Relaxed structures from a DFT study of Zr at the coincidence interface of Ir(111) with Ti-terminated TiN(111)

They can include metastable forms and reference structures, such as a clean host or a free molecule. Learned potentials proposed many of the starting structures, and made any amorphous part.

A periodic cell (Ir95N39Ti52Zr), relaxed in r2SCAN with the first 42 atoms held:
187
Lattice="10.8748 0 0 -5.4374 9.4178 0 5.4374 -3.1393 22.7769" pbc="T T T"
N 8.325 -2.415 18.509
N 11.258 -1.698 18.538
N 14.237 -1.001 18.509
N 6.295 -0.256 18.518
N 9.211 0.513 18.538
N 12.149 1.181 18.538
N 10.056 3.412 18.509
N 2.066 4.091 18.518
N 7.945 5.579 18.518
N -0.002 6.277 18.484
N 4.222 1.892 18.575
N 7.121 2.71 18.575
N 4.963 4.812 18.575
Ti 12.946 -2.128 19.702
Ti 5.066 -1.48 19.694
Ti 7.995 -0.733 19.702
Ti 10.873 -0.001 19.678
Ti 2.955 0.66 19.691
Ti 5.984 1.402 19.691
Ti 8.822 2.229 19.691
Ti 11.678 2.857 19.702
Ti 3.658 3.531 19.691
Ti 6.664 4.481 19.691
Ti 9.62 5.127 19.694
Ti 1.621 5.767 19.694
Ti 4.53 6.526 19.691
Ir 9.544 -0.803 21.832
Ir 12.232 -0.751 21.832
Ir 10.843 1.551 21.832
Ir -0.002 6.277 21.841
Ir 4.015 -0.765 21.875
Ir 6.721 -0.771 21.879
Ir 8.104 1.493 21.891
Ir 2.676 1.65 21.891
Ir 9.526 3.86 21.875
Ir 1.407 3.979 21.879
Ir 8.178 6.206 21.879
Ir 2.766 6.319 21.875
Ir 5.526 6.272 21.891
Ir 5.365 1.597 22.014
Ir 6.806 3.848 22.014
Ir 4.136 3.97 22.014
Ir -0.025 1.557 1.374
Ir 2.7 1.57 1.37
Ir 5.458 1.569 1.361
Ir 8.161 1.555 1.363
Ir -1.402 3.922 1.401
Ir 1.319 3.898 1.393
Ir 4.063 3.903 1.36
Ir 6.777 3.943 1.36
Ir 2.738 6.243 1.404
Ir -2.725 6.329 1.394
Ir -0.001 6.28 1.44
Ir 5.44 6.294 1.366
Ir 1.398 8.613 1.398
Ir 4.095 8.621 1.378
Ir -4.081 8.659 1.375
Ir -1.339 8.67 1.399
Ir 1.352 0.796 3.587
Ir 4.077 0.806 3.593
Ir 6.796 0.787 3.594
Ir 9.508 0.78 3.589
Ir -0.039 3.142 3.57
Ir 2.714 3.137 3.594
Ir 8.136 3.137 3.594
Ir 5.449 3.15 3.557
Ir -1.374 5.5 3.608
Ir 1.362 5.482 3.608
Ir 4.087 5.482 3.596
Ir 6.793 5.5 3.594
Ir 2.733 7.837 3.597
Ir -2.72 7.855 3.571
Ir 0.004 7.862 3.608
Ir 5.442 7.851 3.589
Ir 2.716 0.007 5.805
Ir 5.446 0.016 5.812
Ir 8.169 0.01 5.811
Ir 10.877 0.008 5.817
Ir 1.349 2.346 5.798
Ir 4.079 2.35 5.816
Ir 6.792 2.368 5.809
Ir 9.51 2.362 5.802
Ir -0.015 4.699 5.792
Ir 2.713 4.683 5.814
Ir 5.428 4.706 5.81
Ir 8.134 4.724 5.814
Ir -1.374 7.082 5.791
Ir 1.365 7.062 5.799
Ir 4.078 7.062 5.815
Ir 6.786 7.08 5.803
Ir 4.136 -0.784 7.993
Ir 6.832 -0.778 8.002
Ir 9.524 -0.801 8.042
Ir 12.21 -0.792 8.031
Ir 5.488 1.576 8.024
Ir 8.144 1.586 8.045
Ir 10.811 1.572 8.038
Ir 1.315 3.919 7.992
Ir 4.087 3.929 8.014
Ir 6.768 3.938 8.029
Ir 9.477 3.943 8.011
Ir 2.716 6.232 8.008
Ir -0.006 6.282 7.968
Ir 5.423 6.266 8.045
Ir 8.129 6.323 8.002
Zr 2.72 1.559 8.145
Ir 1.293 5.46 10.177
Ir -1.377 5.578 10.169
Ir 0.066 7.827 10.176
Ir 6.861 0.773 10.322
Ir -0.081 3.148 10.296
Ir 5.423 3.14 10.35
Ir 8.128 3.211 10.3
Ir 4.024 5.45 10.31
Ir 6.779 5.563 10.309
Ir 2.749 7.778 10.281
Ir -2.675 7.943 10.287
Ir 1.29 0.803 10.421
Ir 4.197 0.754 10.384
Ir 9.509 0.753 10.357
Ir 2.655 3.146 10.397
Ir 5.457 7.87 10.365
Ti 4.891 -1.415 12.504
Ti 7.915 -0.668 12.498
Ti 10.865 -0.014 12.526
Ti 2.87 0.741 12.502
Ti 5.815 1.476 12.514
Ti 8.794 2.122 12.486
Ti 0.89 2.874 12.523
Ti 3.826 3.641 12.52
Ti 6.691 4.286 12.492
Ti 9.648 4.929 12.491
Ti 1.777 5.873 12.5
Ti 4.632 6.547 12.491
Ti 7.488 7.185 12.491
N 0.472 4.598 13.618
N -1.689 6.702 13.613
N 1.214 7.517 13.614
N 9.594 -1.19 13.655
N 12.532 -0.523 13.658
N 4.577 0.249 13.674
N 7.511 0.992 13.685
N 10.478 1.688 13.66
N 2.544 2.412 13.697
N 5.439 3.136 13.714
N 8.365 3.835 13.668
N 3.368 5.321 13.678
N 6.256 6.001 13.679
Ti 7.944 5.539 14.843
Ti -0.002 6.272 14.81
Ti 11.277 -1.705 14.876
Ti 3.329 -0.981 14.858
Ti 6.262 -0.239 14.852
Ti 9.196 0.497 14.873
Ti 12.138 1.193 14.88
Ti 4.187 1.919 14.876
Ti 7.112 2.665 14.864
Ti 10.048 3.371 14.862
Ti 2.101 4.107 14.855
Ti 5.013 4.825 14.87
Ti 2.923 7.018 14.859
N 12.956 -2.19 16.089
N 5.013 -1.457 16.077
N 7.939 -0.715 16.091
N 10.871 -0.005 16.098
N 2.932 0.706 16.105
N 5.858 1.449 16.117
N 8.79 2.183 16.103
N 11.723 2.894 16.092
N 3.766 3.615 16.119
N 6.687 4.345 16.115
N 9.622 5.069 16.077
N 1.668 5.798 16.078
N 4.584 6.517 16.103
Ti 6.684 -1.929 17.327
Ti 9.605 -1.2 17.319
Ti 12.545 -0.502 17.321
Ti 4.609 0.229 17.346
Ti 7.541 0.975 17.333
Ti 10.47 1.694 17.32
Ti 2.508 2.394 17.334
Ti 8.365 3.875 17.342
Ti 0.425 4.587 17.328
Ti 3.333 5.306 17.344
Ti 6.256 6.041 17.334
Ti 9.197 6.749 17.326
Ti 5.436 3.137 17.381

A periodic cell (Ir95N39Ti52Zr), relaxed in r2SCAN with the first 42 atoms held:
187
Lattice="10.8748 0 0 -5.4374 9.4178 0 5.4374 -3.1393 22.7769" pbc="T T T"
N 8.325 -2.415 18.509
N 11.258 -1.698 18.538
N 14.237 -1.001 18.509
N 6.295 -0.256 18.518
N 9.211 0.513 18.538
N 12.149 1.181 18.538
N 10.056 3.412 18.509
N 2.066 4.091 18.518
N 7.945 5.579 18.518
N -0.002 6.277 18.484
N 4.222 1.892 18.575
N 7.121 2.71 18.575
N 4.963 4.812 18.575
Ti 12.946 -2.128 19.702
Ti 5.066 -1.48 19.694
Ti 7.995 -0.733 19.702
Ti 10.873 -0.001 19.678
Ti 2.955 0.66 19.691
Ti 5.984 1.402 19.691
Ti 8.822 2.229 19.691
Ti 11.678 2.857 19.702
Ti 3.658 3.531 19.691
Ti 6.664 4.481 19.691
Ti 9.62 5.127 19.694
Ti 1.621 5.767 19.694
Ti 4.53 6.526 19.691
Ir 9.544 -0.803 21.832
Ir 12.232 -0.751 21.832
Ir 10.843 1.551 21.832
Ir -0.002 6.277 21.841
Ir 4.015 -0.765 21.875
Ir 6.721 -0.771 21.879
Ir 8.104 1.493 21.891
Ir 2.676 1.65 21.891
Ir 9.526 3.86 21.875
Ir 1.407 3.979 21.879
Ir 8.178 6.206 21.879
Ir 2.766 6.319 21.875
Ir 5.526 6.272 21.891
Ir 5.365 1.597 22.014
Ir 6.806 3.848 22.014
Ir 4.136 3.97 22.014
Ir -0.027 1.557 1.373
Ir 2.698 1.566 1.361
Ir 5.46 1.566 1.36
Ir 8.161 1.554 1.36
Ir -1.406 3.921 1.403
Ir 1.316 3.896 1.396
Ir 4.065 3.901 1.363
Ir 6.782 3.943 1.363
Ir 2.737 6.239 1.4
Ir -2.725 6.322 1.399
Ir -0.003 6.276 1.44
Ir 5.443 6.29 1.362
Ir 1.398 8.609 1.394
Ir 4.095 8.617 1.381
Ir -4.081 8.654 1.374
Ir -1.342 8.665 1.403
Ir 1.366 0.798 3.558
Ir 4.077 0.796 3.595
Ir 6.783 0.789 3.564
Ir 9.507 0.771 3.585
Ir -0.023 3.125 3.597
Ir 2.712 3.133 3.593
Ir 5.434 3.133 3.59
Ir 8.138 3.129 3.595
Ir -1.374 5.493 3.607
Ir 1.362 5.479 3.607
Ir 4.09 5.458 3.562
Ir 6.791 5.493 3.594
Ir 2.734 7.831 3.595
Ir 5.44 7.844 3.589
Ir -2.723 7.865 3.598
Ir 0.007 7.853 3.607
Ir 2.713 0.002 5.804
Ir 5.454 0.006 5.801
Ir 8.163 -0.002 5.796
Ir 10.872 -0.002 5.804
Ir 1.353 2.33 5.802
Ir 4.079 2.342 5.823
Ir 9.508 2.341 5.813
Ir 6.795 2.351 5.807
Ir -0.009 4.693 5.799
Ir 2.721 4.687 5.801
Ir 5.423 4.705 5.811
Ir 8.134 4.713 5.81
Ir -1.368 7.073 5.799
Ir 1.374 7.059 5.8
Ir 4.075 7.053 5.806
Ir 6.773 7.074 5.816
Ir 4.109 -0.764 8.01
Ir 6.799 -0.793 7.987
Ir 12.272 -0.773 8.038
Ir 2.723 1.563 8.043
Ir 5.459 1.572 8.029
Ir 8.134 1.605 8.036
Ir 10.864 1.596 8.032
Ir 1.339 3.888 8.007
Ir 4.075 3.9 8.03
Ir 6.777 3.925 8.033
Ir 9.473 3.932 8.006
Ir 2.701 6.201 8.002
Ir 5.445 6.231 8.036
Ir -0.002 6.27 7.963
Ir 8.132 6.308 7.998
Zr 9.523 -0.805 8.135
Ir 1.292 5.437 10.187
Ir -1.375 5.549 10.16
Ir 0.054 7.803 10.171
Ir 6.86 0.737 10.304
Ir 1.317 0.787 10.346
Ir 4.149 0.759 10.304
Ir -0.093 3.141 10.301
Ir 2.668 3.093 10.308
Ir 5.438 3.131 10.342
Ir 8.131 3.187 10.315
Ir 4.034 5.444 10.306
Ir 6.797 5.539 10.311
Ir -2.666 7.911 10.299
Ir 9.506 0.777 10.416
Ir 2.706 7.724 10.374
Ir 5.52 7.833 10.437
Ti 4.896 -1.404 12.497
Ti 7.935 -0.647 12.527
Ti 10.87 -0.008 12.529
Ti 2.876 0.732 12.481
Ti 5.807 1.478 12.488
Ti 8.803 2.143 12.515
Ti 0.901 2.889 12.5
Ti 3.812 3.646 12.492
Ti 6.685 4.29 12.495
Ti 9.644 4.944 12.498
Ti 1.762 5.872 12.521
Ti 4.613 6.552 12.51
Ti 7.488 7.186 12.509
N 0.468 4.602 13.621
N -1.686 6.71 13.615
N 1.214 7.527 13.617
N 9.598 -1.183 13.67
N 12.537 -0.516 13.655
N 4.577 0.256 13.668
N 7.508 1.007 13.687
N 10.49 1.701 13.66
N 2.545 2.413 13.678
N 5.434 3.138 13.702
N 8.363 3.842 13.674
N 3.362 5.321 13.678
N 6.25 6.003 13.682
Ti 7.94 5.54 14.848
Ti -0.005 6.282 14.816
Ti 11.277 -1.699 14.879
Ti 3.33 -0.976 14.856
Ti 6.26 -0.23 14.851
Ti 9.204 0.504 14.885
Ti 12.143 1.199 14.874
Ti 4.186 1.926 14.861
Ti 7.108 2.669 14.866
Ti 10.057 3.38 14.862
Ti 2.102 4.108 14.851
Ti 5.006 4.826 14.866
Ti 2.92 7.021 14.868
N 12.957 -2.186 16.09
N 5.013 -1.452 16.078
N 7.937 -0.71 16.094
N 10.875 0 16.099
N 2.934 0.711 16.102
N 5.856 1.454 16.114
N 8.79 2.188 16.104
N 11.725 2.896 16.092
N 3.764 3.615 16.115
N 6.684 4.348 16.116
N 9.622 5.072 16.079
N 1.667 5.799 16.08
N 4.583 6.518 16.106
Ti 6.684 -1.927 17.329
Ti 9.605 -1.199 17.32
Ti 12.545 -0.5 17.32
Ti 4.608 0.231 17.342
Ti 7.541 0.977 17.335
Ti 10.47 1.696 17.32
Ti 2.509 2.396 17.332
Ti 8.366 3.876 17.344
Ti 0.426 4.589 17.328
Ti 3.332 5.306 17.344
Ti 6.257 6.042 17.334
Ti 9.196 6.75 17.328
Ti 5.435 3.138 17.378

A periodic cell (Ir95N39Ti52Zr), relaxed in r2SCAN with the first 42 atoms held:
187
Lattice="10.8748 0 0 -5.4374 9.4178 0 5.4374 -3.1393 22.7769" pbc="T T T"
N 8.325 -2.415 18.509
N 11.258 -1.698 18.538
N 14.237 -1.001 18.509
N 6.295 -0.256 18.518
N 9.211 0.513 18.538
N 12.149 1.181 18.538
N 10.056 3.412 18.509
N 2.066 4.091 18.518
N 7.945 5.579 18.518
N -0.002 6.277 18.484
N 4.222 1.892 18.575
N 7.121 2.71 18.575
N 4.963 4.812 18.575
Ti 12.946 -2.128 19.702
Ti 5.066 -1.48 19.694
Ti 7.995 -0.733 19.702
Ti 10.873 -0.001 19.678
Ti 2.955 0.66 19.691
Ti 5.984 1.402 19.691
Ti 8.822 2.229 19.691
Ti 11.678 2.857 19.702
Ti 3.658 3.531 19.691
Ti 6.664 4.481 19.691
Ti 9.62 5.127 19.694
Ti 1.621 5.767 19.694
Ti 4.53 6.526 19.691
Ir 9.544 -0.803 21.832
Ir 12.232 -0.751 21.832
Ir 10.843 1.551 21.832
Ir -0.002 6.277 21.841
Ir 4.015 -0.765 21.875
Ir 6.721 -0.771 21.879
Ir 8.104 1.493 21.891
Ir 2.676 1.65 21.891
Ir 9.526 3.86 21.875
Ir 1.407 3.979 21.879
Ir 8.178 6.206 21.879
Ir 2.766 6.319 21.875
Ir 5.526 6.272 21.891
Ir 5.365 1.597 22.014
Ir 6.806 3.848 22.014
Ir 4.136 3.97 22.014
Ir -0.025 1.557 1.377
Ir 2.7 1.57 1.361
Ir 5.458 1.571 1.37
Ir 8.161 1.556 1.361
Ir -1.411 3.92 1.397
Ir 1.323 3.896 1.395
Ir 4.065 3.903 1.36
Ir 6.779 3.947 1.361
Ir 2.739 6.243 1.403
Ir -2.728 6.327 1.397
Ir -0.003 6.286 1.437
Ir 5.441 6.293 1.367
Ir 1.399 8.613 1.394
Ir 4.096 8.621 1.379
Ir -4.08 8.659 1.377
Ir -1.342 8.671 1.399
Ir 1.352 0.795 3.588
Ir 4.079 0.804 3.595
Ir 6.795 0.787 3.593
Ir 9.506 0.781 3.589
Ir -0.023 3.134 3.597
Ir 2.697 3.147 3.563
Ir 5.434 3.14 3.59
Ir 8.15 3.145 3.566
Ir -1.375 5.499 3.606
Ir 1.358 5.484 3.604
Ir 4.087 5.483 3.595
Ir 6.791 5.497 3.594
Ir 0.006 7.842 3.58
Ir 2.732 7.838 3.597
Ir -2.72 7.873 3.597
Ir 5.443 7.85 3.589
Ir 2.723 0.01 5.814
Ir 5.448 0.009 5.8
Ir 8.162 0.011 5.811
Ir 10.873 0.006 5.817
Ir 1.357 2.348 5.802
Ir 4.076 2.353 5.809
Ir 6.796 2.361 5.817
Ir 9.503 2.361 5.806
Ir -0.012 4.703 5.802
Ir 2.711 4.689 5.801
Ir 5.424 4.703 5.822
Ir 8.136 4.717 5.801
Ir -1.364 7.08 5.792
Ir 1.36 7.066 5.789
Ir 4.073 7.063 5.815
Ir 6.781 7.076 5.811
Ir 4.087 -0.789 7.993
Ir 6.856 -0.806 7.996
Ir 9.525 -0.796 8.042
Ir 12.245 -0.76 8.044
Ir 2.696 1.572 8.034
Ir 8.187 1.577 8.027
Ir 10.858 1.572 8.048
Ir 1.339 3.891 8.004
Ir 4.058 3.933 8.018
Ir 9.467 3.947 8.008
Ir 6.785 3.971 8.018
Ir 2.716 6.244 8.012
Ir -0.006 6.288 7.963
Ir 5.422 6.266 8.043
Ir 8.125 6.315 8.007
Zr 5.457 1.577 8.127
Ir 1.294 5.463 10.169
Ir -1.377 5.573 10.17
Ir 0.057 7.842 10.159
Ir 9.526 0.755 10.348
Ir 2.68 3.107 10.304
Ir -0.091 3.152 10.289
Ir 8.122 3.208 10.297
Ir 4.018 5.451 10.314
Ir 6.778 5.562 10.327
Ir 2.751 7.777 10.301
Ir -2.679 7.926 10.297
Ir 5.465 7.874 10.348
Ir 6.889 0.743 10.39
Ir 1.337 0.81 10.374
Ir 4.131 0.775 10.387
Ir 5.436 3.182 10.413
Ti 4.891 -1.409 12.497
Ti 7.929 -0.677 12.52
Ti 10.872 -0.007 12.514
Ti 2.863 0.723 12.518
Ti 5.789 1.482 12.508
Ti 8.794 2.12 12.485
Ti 0.897 2.881 12.497
Ti 3.8 3.64 12.514
Ti 6.702 4.289 12.516
Ti 9.647 4.935 12.495
Ti 1.78 5.872 12.498
Ti 4.636 6.548 12.488
Ti 7.49 7.181 12.5
N 0.471 4.598 13.614
N -1.686 6.703 13.615
N 1.215 7.517 13.613
N 9.601 -1.19 13.656
N 12.531 -0.522 13.659
N 4.577 0.245 13.683
N 7.508 0.992 13.686
N 10.483 1.692 13.651
N 2.542 2.407 13.685
N 5.433 3.14 13.715
N 8.367 3.833 13.671
N 3.369 5.321 13.678
N 6.255 6.001 13.686
Ti -0.001 6.275 14.81
Ti 11.275 -1.701 14.874
Ti 3.329 -0.986 14.863
Ti 6.263 -0.236 14.851
Ti 9.203 0.498 14.876
Ti 12.134 1.197 14.878
Ti 4.186 1.921 14.875
Ti 7.11 2.659 14.866
Ti 10.049 3.372 14.854
Ti 2.098 4.104 14.852
Ti 5.01 4.825 14.87
Ti 7.947 5.538 14.85
Ti 2.927 7.012 14.86
N 12.955 -2.191 16.092
N 5.015 -1.457 16.077
N 7.939 -0.715 16.09
N 10.872 -0.004 16.099
N 2.931 0.707 16.105
N 5.857 1.45 16.118
N 8.79 2.183 16.102
N 11.722 2.895 16.091
N 3.764 3.614 16.117
N 6.687 4.344 16.117
N 9.624 5.068 16.077
N 1.668 5.797 16.077
N 4.584 6.517 16.105
Ti 6.684 -1.929 17.327
Ti 9.604 -1.2 17.32
Ti 12.544 -0.502 17.32
Ti 4.609 0.229 17.344
Ti 7.541 0.975 17.335
Ti 10.469 1.695 17.318
Ti 2.509 2.393 17.335
Ti 8.365 3.874 17.343
Ti 0.425 4.587 17.326
Ti 3.332 5.305 17.344
Ti 6.256 6.042 17.335
Ti 9.198 6.748 17.329
Ti 5.436 3.138 17.382

A periodic cell (Ir95N39Ti52Zr), relaxed in r2SCAN with the first 42 atoms held:
187
Lattice="10.8748 0 0 -5.4374 9.4178 0 5.4374 -3.1393 22.7769" pbc="T T T"
N 8.325 -2.415 18.509
N 11.258 -1.698 18.538
N 14.237 -1.001 18.509
N 6.295 -0.256 18.518
N 9.211 0.513 18.538
N 12.149 1.181 18.538
N 10.056 3.412 18.509
N 2.066 4.091 18.518
N 7.945 5.579 18.518
N -0.002 6.277 18.484
N 4.222 1.892 18.575
N 7.121 2.71 18.575
N 4.963 4.812 18.575
Ti 12.946 -2.128 19.702
Ti 5.066 -1.48 19.694
Ti 7.995 -0.733 19.702
Ti 10.873 -0.001 19.678
Ti 2.955 0.66 19.691
Ti 5.984 1.402 19.691
Ti 8.822 2.229 19.691
Ti 11.678 2.857 19.702
Ti 3.658 3.531 19.691
Ti 6.664 4.481 19.691
Ti 9.62 5.127 19.694
Ti 1.621 5.767 19.694
Ti 4.53 6.526 19.691
Ir 9.544 -0.803 21.832
Ir 12.232 -0.751 21.832
Ir 10.843 1.551 21.832
Ir -0.002 6.277 21.841
Ir 4.015 -0.765 21.875
Ir 6.721 -0.771 21.879
Ir 8.104 1.493 21.891
Ir 2.676 1.65 21.891
Ir 9.526 3.86 21.875
Ir 1.407 3.979 21.879
Ir 8.178 6.206 21.879
Ir 2.766 6.319 21.875
Ir 5.526 6.272 21.891
Ir 5.365 1.597 22.014
Ir 6.806 3.848 22.014
Ir 4.136 3.97 22.014
Ir -0.015 1.559 1.375
Ir 2.71 1.573 1.361
Ir 5.465 1.574 1.36
Ir 8.165 1.556 1.361
Ir -1.398 3.928 1.401
Ir 1.327 3.901 1.398
Ir 4.071 3.905 1.365
Ir 6.785 3.947 1.363
Ir 2.746 6.243 1.404
Ir -2.719 6.326 1.395
Ir 0.006 6.28 1.437
Ir 5.449 6.294 1.366
Ir 1.405 8.613 1.394
Ir 4.103 8.62 1.377
Ir -4.071 8.66 1.373
Ir -1.333 8.672 1.406
Ir 1.351 0.806 3.56
Ir 4.094 0.802 3.595
Ir 6.827 0.798 3.561
Ir 9.521 0.78 3.591
Ir -0.01 3.136 3.598
Ir 2.727 3.139 3.593
Ir 5.447 3.14 3.592
Ir 8.149 3.139 3.598
Ir -1.363 5.482 3.58
Ir 1.372 5.488 3.607
Ir 4.101 5.486 3.594
Ir 6.806 5.501 3.592
Ir 2.744 7.842 3.598
Ir -2.706 7.874 3.593
Ir 0.017 7.864 3.605
Ir 5.457 7.852 3.588
Ir 2.731 0.008 5.801
Ir 5.468 0.011 5.813
Ir 8.178 0.014 5.805
Ir 10.893 0.008 5.806
Ir 1.368 2.339 5.8
Ir 4.094 2.342 5.823
Ir 6.813 2.362 5.812
Ir 9.525 2.361 5.815
Ir -0.001 4.71 5.792
Ir 2.73 4.692 5.81
Ir 5.445 4.714 5.819
Ir 8.157 4.728 5.801
Ir -1.348 7.075 5.789
Ir 1.38 7.071 5.8
Ir 4.095 7.069 5.813
Ir 6.806 7.084 5.812
Ir 6.892 -0.776 8
Ir 9.547 -0.796 8.045
Ir 12.226 -0.763 8.031
Ir 2.733 1.603 8.036
Ir 5.489 1.614 8.025
Ir 8.164 1.59 8.041
Ir 10.874 1.573 8.042
Ir 1.353 3.896 8
Ir 4.095 3.901 8.028
Ir 6.796 3.945 8.034
Ir 9.493 3.958 8.005
Ir 2.742 6.244 8.001
Ir 0.043 6.263 7.963
Ir 5.453 6.276 8.043
Ir 8.132 6.289 7.993
Zr 4.126 -0.765 8.098
Ir 1.343 5.453 10.167
Ir -1.339 5.595 10.164
Ir 6.875 0.785 10.307
Ir 9.541 0.763 10.344
Ir 2.69 3.122 10.311
Ir -0.06 3.162 10.283
Ir 8.158 3.229 10.301
Ir 4.063 5.455 10.29
Ir 6.815 5.574 10.328
Ir 0.154 7.813 10.268
Ir 2.803 7.775 10.289
Ir 1.368 0.808 10.354
Ir 4.168 0.824 10.39
Ir 5.465 3.157 10.356
Ir -2.647 7.934 10.371
Ir 5.496 7.877 10.367
Ti 4.853 -1.398 12.522
Ti 7.896 -0.672 12.495
Ti 10.861 -0.011 12.511
Ti 2.862 0.714 12.521
Ti 5.81 1.472 12.509
Ti 8.79 2.119 12.48
Ti 0.899 2.879 12.498
Ti 3.815 3.645 12.495
Ti 6.686 4.284 12.499
Ti 9.627 4.932 12.491
Ti 1.756 5.873 12.504
Ti 4.617 6.55 12.493
Ti 7.467 7.181 12.52
N 9.583 -1.187 13.648
N 10.478 1.692 13.648
N 0.459 4.597 13.608
N 9.172 6.693 13.626
N 1.2 7.516 13.619
N 12.518 -0.519 13.665
N 4.569 0.256 13.691
N 7.503 0.991 13.681
N 2.542 2.411 13.681
N 5.43 3.133 13.709
N 8.357 3.83 13.671
N 3.356 5.322 13.667
N 6.245 6 13.688
Ti 2.096 4.106 14.845
Ti -0.012 6.272 14.814
Ti 11.265 -1.698 14.876
Ti 3.32 -0.984 14.871
Ti 6.255 -0.239 14.852
Ti 9.192 0.497 14.867
Ti 12.13 1.197 14.879
Ti 4.181 1.924 14.874
Ti 7.107 2.661 14.864
Ti 10.046 3.371 14.85
Ti 5.002 4.824 14.865
Ti 7.933 5.53 14.857
Ti 2.919 7.017 14.861
N 12.949 -2.191 16.095
N 5.009 -1.458 16.082
N 7.935 -0.715 16.09
N 10.866 -0.003 16.097
N 2.926 0.709 16.107
N 5.854 1.45 16.117
N 8.787 2.182 16.101
N 11.72 2.896 16.089
N 3.759 3.616 16.116
N 6.68 4.341 16.117
N 9.618 5.066 16.077
N 1.664 5.797 16.076
N 4.578 6.517 16.103
Ti 6.681 -1.929 17.327
Ti 9.601 -1.201 17.319
Ti 12.543 -0.501 17.321
Ti 4.607 0.23 17.346
Ti 7.54 0.974 17.333
Ti 10.466 1.694 17.317
Ti 2.507 2.396 17.335
Ti 8.365 3.874 17.343
Ti 0.423 4.585 17.325
Ti 3.33 5.305 17.342
Ti 6.252 6.041 17.333
Ti 9.196 6.749 17.332
Ti 5.435 3.138 17.38
